Crystal  Case  Functional  Remark  Result
wurtzite GaN  K incorporated on the Ga sublattice, charge 0, spin 1, about Cs symmetry, nucleus: Ga with 4 N at 1.94 to 2.00 Å, 4.95 Å from the atom with the most spin  DD-PBE0 on HSE06 geometries  -  nuclear quadrupole coupling constant (NQCC) of gallium-69 10.9 MHz; N↑ − N↓ in the atom's Voronoi cell 0.000 electrons
a single Pd adatom on Nb(110)  -  transition-state theory on RPBE with r2SCAN+rVV10's prefactor  the same calculation in r2SCAN+rVV10 missed its lab check on barriers  hopping rate per path in the easiest direction at 25 °C 160000 s⁻¹; hopping rate per path in the easiest direction at 100 °C 3.9e+06 s⁻¹; hopping rate per path in the easiest direction at 250 °C 1.5e+08 s⁻¹; hopping rate per path in the easiest direction at 400 °C 1.2e+09 s⁻¹